Computed values

Q: What does transition-state theory on RPBE give for one W adatom on surface-alloyed Al(111) (top-layer atomic ratio W:Al = 1:3) (remark: not checked against measurements; the adatom is partly embedded, or the surface buckles under it; the added element's arrangement is assumed; the prefactor is assumed, and may be tenfold off)?
A: The rate per path of hopping in the easiest direction (25 °C) is 2.6e-24 s⁻¹, the rate per path of hopping in the easiest direction (100 °C) is 6.7e-17 s⁻¹, the rate per path of hopping in the easiest direction (250 °C) is 2e-08 s⁻¹ and the rate per path of hopping in the easiest direction (400 °C) is 0.0011 s⁻¹.

Q: What does HSE06 on r2SCAN geometries give for Ni interstitial at the Ga core of the vacancy-type Frank partial in gallium arsenide (F-43m, cubic) ((111) stacking fault bounded by a 1/3⟨111⟩ partial running along ⟨110⟩, minimum-energy core found, linear defect density 1 per 16.0 Å) (remark: the same calculation in r2SCAN missed its lab check in Si)?
A: The binding energy to the dislocation (positive if they attract, charge 0) is 0.88 eV.

Task: estimate the rev-vdW-DF2 result for *AlH(CH3)2 + *RuF5 → *AlH(CH3)2F + *RuF4 on the mixed Al/Ru-terminated RuAl(110) surface (remark: this method puts whole depositions too far uphill).
Answer: reaction energy (each species adsorbed separately) -1.01 eV

Q: What does DFT-r2SCAN give for Mg-Ti co-doped h-BN-like GaN (16.7% Mg, 16.7% Ti of cation sites), constrained to be planar (film constrained in plane to the (0001) net of the wurtzite phase, equibiaxial strain 0%, alloy modeled by one Ga32Mg8Ti8N48 SQS) (remark: not checked against measurements)?
A: The energy relative to the wurtzite film is 375.5 meV per formula unit.

Task: estimate the DD-r2SCAN result for La on Zr's site next to N on O's site in monoclinic ZrO2 (P21/c) (in its lowest form at each charge) (remark: the supercell may bias an open shell's anisotropy; not checked against measurements).
Answer: slope of the formation energy with tensile biaxial strain in the (001) plane (charge +1, Fermi level at the valence band top) -301 meV/% and slope of the formation energy with tensile strain under uniaxial stress along [100] (charge +1, Fermi level at the valence band top) -130 meV/%

Task: estimate the binary-encounter-Bethe (BEB) theory on G0W0 levels//ωB97X-D3(BJ) result for gaseous GeH2(AsH3) (name: (arsine)dihydridogermanium) (remark: not checked against measurements).
Answer: total electron-impact ionization cross section at 70 eV 10.6 Å², total electron-impact ionization cross section at 100 eV 9.59 Å², total electron-impact ionization cross section at 200 eV 6.87 Å², total electron-impact ionization cross section at 500 eV 3.72 Å² and total electron-impact ionization cross section at 1000 eV 2.18 Å²

Task: estimate the r2SCAN+rVV10 result for the reaction OH* + H2O2 → OOH* + H2O (surface group's replacement) on hydroxylated HfO2(-111) of the monoclinic phase, with 2.3 terminal and 2.3 bridging OH groups per nm² (1.31 nm² supercell) (remark: the reference surface relaxed to a lower form; the surface rearranged as it relaxed).
Answer: highest occupied level of the slab (before the step, relative to vacuum) -6.82 eV, lowest unoccupied level of the slab (before the step, relative to vacuum) -2.01 eV, highest occupied level of the slab (after the step, with any gaseous product gone, relative to vacuum) -6.53 eV and lowest unoccupied level of the slab (after the step, with any gaseous product gone, relative to vacuum) -1.96 eV

Task: estimate the optB88-vdW//rev-vdW-DF2 result for CCC(ads) → C2(ads) + C(ads) on the mixed Al/Cu-terminated θ-CuAl2(101) surface (remark: not checked against measurements; the surface itself rearranges).
Answer: reaction energy (each species adsorbed separately) 0.51 eV

Q: What does PBEsol on HSE06 geometries give for a defect pair of Mg at the Si position and O at the C position in 4H-silicon carbide (4H polytype, charge -1, spin 1/2, on the hexagonal site of C and the quasi-cubic site of Si, about Cs symmetry, nucleus: Si with 3 C at 1.84 Å, with the most spin)?
A: The net spin on the atom (in its Voronoi cell) is 0.292 electrons.

Q: What does TASK on r2SCAN+rVV10 geometries give for a wurtzite-phase Al0.67Sc0.33N (0001) layer between two grounded Ti-terminated TiN (111) contacts (8 cation planes thick, ordered alloy with zigzag chains of the rarer cation, rock-salt TiN strained to fit the film, single domain, with 1/3 O added for each outermost cation at its top interface) (remark: not checked against measurements; the electrode is strained by up to 5.6%; an interface reacted; sensitive to spin; carriers spilled into the film in r2SCAN+rVV10, so barriers and fields reflect a pinned band edge, not the interface)?
A: The difference between the polarities in the two interfaces' mean electron barrier (polarized up minus down) is 0.39 eV.

Q: What does G0W0@ωB97X-D3(BJ)//ωB97X-D3(BJ) give for gaseous SiH(NMe2) (name: (dimethylamido)hydridosilicon)?
A: The binding energy of occupied level 7 (counted from the highest, with levels of like energy grouped) is 15.7 eV, the binding energy of occupied level 8 (counted from the highest, with levels of like energy grouped) is 16.0 eV and the binding energy of occupied level 9 (counted from the highest, with levels of like energy grouped) is 17.4 eV.

Task: estimate the RPBE//rev-vdW-DF2 result for CO-precovered Rh(111) (9.9 CO per nm²) with adsorbed NH2 (surface cell area 1.01 nm²) (remark: the same calculation in rev-vdW-DF2 missed its lab check on clean surfaces).
Answer: formation energy (against NH3(g) and H2(g)) 0.69 eV and change in adsorption energy from the clean surface (positive if weaker) 0.61 eV

Q: What does DD-PBE0 on HSE06 geometries give for a defect pair of the O vacancy and the O vacancy in theta-alumina (charge -1, spin 1/2, on the O site with 3 Al at a mean 1.83 Å and the O site with 3 Al at a mean 1.79 Å, about C1 symmetry, nucleus: Al with 3 O at 1.79 to 1.84 Å, 3.15 Å from the atom with the most spin) (remark: the isotropic part lacks core polarization)?
A: The isotropic ²⁷Al hyperfine coupling a is 347 MHz and the axial ²⁷Al hyperfine coupling b (A∥ = a + 2b) is 18.1 MHz.

Q: What does r2SCAN+rVV10 give for a free-standing (001) film of 10 cation layers cut from rutile (P42/mnm) GeO2 (2×2 cell, with 4 H2O taken up on each face per 78 Å² cell) (remark: not checked against measurements; sensitive to the arrangement of H)?
A: The magnitude of the difference between its faces' vacuum levels is 0.00 eV and the change in ionisation energy from the bare film (from the bulk band edge, mean of both faces) is -0.75 eV.

Task: estimate the HSE06-D3(BJ)//r2SCAN+rVV10 result for the etch step *In + *OH + HF(g) → *In-F + H2O(g) (HF turning OH into H2O, with its F going to In; once the site has reacted with 1 HF) on pristine amorphous InGaZnO4 surface (1.16 nm² surface cell) (remark: not checked against measurements; a higher saddle may lie on the way; one patch of a glass that a learned potential made).
Answer: overall barrier (largest rise from any state to a later one, desorption included) 0.40 eV

Q: What does DFT-PBEsol give for Hf0.5Zr0.5O2 (polar orthorhombic Pca2₁) doped with Tm on 6.25% of the cation sublattice and charge-balanced by vacancies on 1.56% of O sites (zero stress, one Hf15Zr15Tm2O63 special quasirandom structure (SQS)) (remark: not checked against measurements)?
A: The mean optical permittivity is 5.25.